Simulation summary

According to HSE06 hybrid DFT, the Σ43 (335)[1-10] symmetric tilt grain boundary in diamond-cubic Ge (remark: from thin grains and few k-points, so it can be tenths of an eV off; may depend on the cell's size) has a calculated band gap of 0.77 eV, a highest occupied eigenvalue relative to the bulk VBM of -0.21 eV and a lowest empty level relative to the bottom of the bulk conduction band of -0.15 eV.
At the HSE06 on r²SCAN geometries level, an ordered substitutional alloy with C occupying 1/8 of the N sites in AlN (P6₃mc, no. 186) (wurtzite structure, neutral Al8N7C cell of symmetry Cm, in tension along [0001], other stresses relaxed) (remark: the cell distorts with no load, and only one orientation of that was followed; on a coarse k-mesh that may miss the band edges) shows a bandgap between the highest occupied and lowest unoccupied states at the maximum of the r2SCAN stress–strain curve (zero if the guest species contributes free carriers) of 0.54 eV.
According to HSE06 on r²SCAN geometries, an ordered alloy with In on 1 of 4 Ga sites in GaN (P63mc) (wurtzite structure, neutral Ga3InN4 cell of symmetry P3m1, In fills whole (0001) planes, in tension along [0001], other stresses relaxed) (remark: on a coarse k-mesh that may miss the band edges) has a bandgap between the highest occupied and lowest unoccupied states at the maximum of the r2SCAN stress–strain curve (zero if the guest species contributes free carriers) of 0.42 eV.
At the r2SCAN meta-GGA level, mode I cleavage on (100) in ClNa (Fm3̄m, no. 225) (cleavage across an interplanar gap of 2.80 Å, exposing Na and Cl atoms on each side) (remark: on a k-mesh that may miss the band edges) shows a calculated band gap at a rigid opening of 1.4 Å of 5.55 eV, a calculated band gap at a rigid opening of 1.9 Å of 5.47 eV, a calculated band gap at a rigid opening of 2.6 Å of 5.45 eV and a calculated band gap at a rigid opening of 3.6 Å of 5.55 eV.
At the r2SCAN meta-GGA level, an ordered alloy with Ga on 1 of 16 Si sites in Si (Fd-3m) (neutral Si15Ga cell of symmetry F-43m, in tension along [111], other stresses relaxed) (remark: on a k-mesh that may miss the band edges) shows a calculated HOMO–LUMO gap under 0% tensile strain (zero if the dopant introduces carriers) of 0.00 eV, a calculated HOMO–LUMO gap under 1% tensile strain (zero if the dopant introduces carriers) of 0.00 eV, a calculated HOMO–LUMO gap under 2.5% tensile strain (zero if the dopant introduces carriers) of 0.00 eV, a calculated HOMO–LUMO gap under 5% tensile strain (zero if the dopant introduces carriers) of 0.00 eV, a calculated HOMO–LUMO gap under 7.5% tensile strain (zero if the dopant introduces carriers) of 0.00 eV and a calculated HOMO–LUMO gap under 10% tensile strain (zero if the dopant introduces carriers) of 0.00 eV.
At the HSE06 on r²SCAN geometries level, SiO2 (P3121) (α-quartz structure, in shear on (10-11) along [-12-10], other stresses relaxed) (remark: the indices depend on the axes' setting, which may be turned 180° about c from the usual one; on a coarse k-mesh that may miss the band edges) shows an Eg at the highest stress reached with r2SCAN of 5.85 eV.
At the r2SCAN meta-GGA level, InP (F4̄3m, no. 216) (uniaxial tension along [111] superimposed on a constant hydrostatic pressure of 4 GPa, other stress components relaxed, stress and strain relative to the hydrostatic state) (remark: on a k-mesh that may miss the band edges) shows a calculated bandgap under a tensile strain of 0% of 1.32 eV, a calculated bandgap under a tensile strain of 1% of 1.26 eV, a calculated bandgap under a tensile strain of 2.5% of 1.14 eV, a calculated bandgap under a tensile strain of 5% of 0.90 eV, a calculated bandgap under a tensile strain of 7.5% of 0.61 eV and a calculated bandgap under a tensile strain of 10% of 0.31 eV.
At the r2SCAN meta-GGA level, C (Fd-3m) (in biaxial tension in (100), equal strains in the plane, free along its normal) (remark: on a coarse k-mesh that may miss the band edges) shows an Eg at the highest stress reached with r2SCAN of 0.00 eV.